First-principles data

With r2SCAN+rVV10, we obtain for a neutral missing Te atom (v(Te)) in CuGa₃As₂Te₂ in P4̄m2 a change in total cell magnetization due to one vacancy of 0.36 μ_B.
Calculations on a neutral Sn vacancy in LaPd6Sn4 in P-6m2 with r2SCAN yield a change in total cell magnetization due to one vacancy of 0.00 μ_B.
With r2SCAN, we obtain for a neutral missing O atom (v(O)) in Ti₂NbO₆ in P3̄1m a change in total cell magnetization due to one vacancy of 2.24 μ_B.
With r2SCAN+rVV10, we obtain for a neutral missing Te atom (v(Te)) in Ag₂HgSnTeSe₃ in Cm a change in total cell magnetization due to one vacancy of 0.00 μ_B.
Calculations on a neutral missing C atom (v(C)) in HfTaC₂ in P4/mmm with r2SCAN yield a change in total cell magnetization due to one vacancy of 0.00 μ_B.
Calculations on a neutral missing O atom (v(O)) in 6H-perovskite Ba₃ZrIr₂O₉ with r2SCAN yield a change in total cell magnetization due to one vacancy of 0.00 μ_B.
Calculations on a neutral Pd vacancy in PdGa in P213 with r2SCAN yield a change in total cell magnetization due to one vacancy of 0.00 μ_B.
With r2SCAN, we obtain for a neutral missing O atom (v(O)) in AlCrO₃ in R3̄ a change in total cell magnetization due to one vacancy of 0.00 μ_B.
With r2SCAN+rVV10, we obtain for a neutral Se vacancy in In5As3Se3 in Pmm2 a change in total cell magnetization due to one vacancy of 0.00 μ_B.
With r2SCAN, we obtain for a neutral missing Ga atom (v(Ga)) in Y₂Ir₂Ga in Immm a change in total cell magnetization due to one vacancy of 0.00 μ_B.
Calculations on a neutral missing Te atom (v(Te)) in Cu₂ZnSiTe₂S₂ in C2 with r2SCAN yield a change in total cell magnetization due to one vacancy of 0.00 μ_B.
Calculations on a neutral missing Fe atom (v(Fe)) in Fe₂O₂(TeO₃) in P2₁/c with r2SCAN+U yield a change in total cell magnetization due to one vacancy of 4 μ_B.
Calculations on a neutral missing O atom (v(O)) in Ca₃In₂O₆ in Pmc2₁ with r2SCAN yield a change in total cell magnetization due to one vacancy of 0.00 μ_B.
Calculations on a neutral missing O atom (v(O)) in ScMo₂O₆ in P2₁/c with r2SCAN yield a change in total cell magnetization due to one vacancy of 0.31 μ_B.
Calculations on a neutral missing Te atom (v(Te)) in stannite Cu₂ZnSiTe₄ with r2SCAN+rVV10 yield a change in total cell magnetization due to one vacancy of 0.00 μ_B.
Calculations on a neutral missing Zn atom (v(Zn)) in HfPtZn in Cmcm with PBEsol yield a change in total cell magnetization due to one vacancy of 0.00 μ_B.
With r2SCAN+rVV10, we obtain for a neutral Sr vacancy in Sr2PdCu in P21/m a change in total cell magnetization due to one vacancy of 0.00 μ_B.
Calculations on a neutral O vacancy in Sr6HfO8 in Fm-3m with r2SCAN yield a change in total cell magnetization due to one vacancy of 0.00 μ_B.
Calculations on a neutral missing vanadium atom (Va(V)) in copper metavanadate in P1̄ with r2SCAN+U yield a change in total cell magnetization due to one vacancy of 1 μ_B.
Calculations on a neutral Cu vacancy in Cu2HgSnTe2S2 in C2 with r2SCAN+rVV10 yield a change in total cell magnetization due to one vacancy of 0.00 μ_B.
With r2SCAN, we obtain for a neutral missing Zn atom (v(Zn)) in Na₂ZnS₂ in Ibam a change in total cell magnetization due to one vacancy of 0.00 μ_B.
With r2SCAN+rVV10, we obtain for a neutral Bi vacancy in BiSbTe3 in R3m a change in total cell magnetization due to one vacancy of 0.00 μ_B.
Calculations on a neutral O vacancy in Mg2NiIrO6 in R3 with r2SCAN+U yield a change in total cell magnetization due to one vacancy of -2 μ_B.
Calculations on a neutral Tl vacancy in TlTmS2 in R-3m with r2SCAN+rVV10 (remark: 4f moments left out) yield a change in total cell magnetization due to one vacancy of 0.00 μ_B.